We ran r²SCAN on Ag at the Σ11 (113)[1-10] symmetric tilt grain boundary in bcc Mo (one solute atom per 0.99 nm²) (remark: only its sign was checked against measurements) and found that its effect of solute on work of separation, per solute atom, Rice-Wang (positive = cohesion-enhancing, negative = embrittling), ground-state solute site on either fracture surface is -1.01 eV and its solute-induced change in work of separation, with the solute at its most stable site on either fracture surface is -0.16 J/m^2.
We ran r²SCAN on nickel substituted for aluminum at the (112)[1-10] symmetrical tilt grain boundary in theta-CuAl2 (1 solute atom per 0.83 nm²) (remark: not checked against measurements; the fracture surfaces are metastable) and found that its effect of solute on work of separation, per solute atom, Rice-Wang (positive = cohesion-enhancing, negative = embrittling), ground-state solute site on either fracture surface is -0.21 eV, its solute-induced change in work of separation, with the solute at its most stable site on either fracture surface is -0.04 J/m^2 and its ΔE_seg,surf vs substitutional site in bulk CuAl2, most stable site on either fracture surface, negative if bound is -1.27 eV.
When Mg-doped Σ3 (112)[1-10] symmetric tilt grain boundary in bcc W (1 solute atom per 0.74 nm²) is calculated with RPBE (remark: only its sign in r2SCAN was checked against measurements), the free-surface minus interface segregation energy per solute atom (Rice-Wang, negative = embrittling), with the solute at its as-cleaved surface site is -1.59 eV.
When Zr impurity at the Σ7 (321)[-111] symmetric tilt grain boundary of face-centered cubic Cu (1 solute atom per 0.96 nm²) is calculated with GGA-PBEsol (remark: only its sign in r2SCAN was checked against measurements), the effect of solute on work of separation, per solute atom, Rice-Wang (positive = cohesion-enhancing, negative = embrittling), ground-state solute site on either fracture surface is 0.79 eV.